## rhombohedral Cl9Cs3In2 in R-3c
r2SCAN+rVV10 results
average electron effective mass: 0.63 m0

## tetragonal Br4OW in I4/m
r2SCAN+rVV10 results
average electron effective mass: 1.20 m0

## rhombohedral Se2SrTl2 in R-3m
r2SCAN+rVV10 results
average electron effective mass: 0.47 m0

## orthorhombic BiLiO2 in Ibam
r2SCAN+rVV10 results
average electron effective mass: 0.33 m0

## triclinic C8H12Br2N5ORe in P-1
r2SCAN+rVV10 results
average electron effective mass: 15.00 m0

## monoclinic Bi2FeO6Ti in P2_1/c
r2SCAN+U results
average electron effective mass: 0.99 m0

## trigonal AlCs2N5O15 in P3_121
r²SCAN results
average electron effective mass: 14.00 m0

## monoclinic Cl5GeKSr in C2/c
r2SCAN+rVV10 results
average electron effective mass: 1.90 m0

## Ca2NiF6 in P42/mnm
r2SCAN+U results
average electron effective mass: 43.00 m0

## orthorhombic Pa2Se5Tl2 in Cmce
r2SCAN+rVV10 results
average electron effective mass: 4.10 m0

## NH4H2PO3 in P21/c
r2SCAN+rVV10 results
average electron effective mass: 2.50 m0

## rhombohedral Li4ScSe8Tm3 in R-3m
r²SCAN results
average electron effective mass: 0.64 m0